DFT results

- GaFeMnO4 (space group Imma): r²SCAN+U elastic constant (C11) 285 GPa, elastic constant (C12) 100 GPa, elastic constant (C13) 151 GPa, elastic constant (C22) 282 GPa, elastic constant (C23) 151 GPa, elastic constant (C33) 236 GPa
- Ag7KBr12 (space group Im-3): HSE06 theoretical band gap 0.00 eV